crystal; symmetry; method; remark; formation energy referenced to the I41md phases of Ga2S2Te and Ga2S2Se [meV/atom]
ordered Ga2S2Te0.25Se0.75; Pmm2, no. 25; CAM-B3LYP; doubtful: it includes the strain energy of another functional's geometry; 4.125
ordered Ga2S2Te0.5Se0.5; Imm2, no. 44; DFT (r2SCAN); -; 1.500